DFT results

compound  symmetry  case  theory  result
In4C2Ge  R3m, rhombohedral  at 2 GPa  r2SCAN+rVV10  calculated electronic band gap 0.0 eV
Pb4S3Se  R-3m, rhombohedral  -1.5% biaxial strain in the (0001) plane  DFT-PBEsol  strain energy E_s 3.028 meV atom⁻¹; average in-plane stress (tensile positive) -1.240 GPa
Cd2Zn3SeTe4  R3m, rhombohedral  -1.6% uniaxial strain along [1-100]  DFT-PBEsol  lattice parameter a 4.305 Å; lattice constant c 53.67 Å; volumetric mass density 5.778 g/cm³; avg. NN distance r_NN 2.627 Å; shortest bond length from Zn to its first coordination sphere 2.620 Å; longest Zn–X distance (X = first-shell neighbor) 2.646 Å
GdCo4B4  P42/nmc  +2.4% uniaxial strain along [110]  DFT-PBE  net spin moment 0.8 μ_B/atom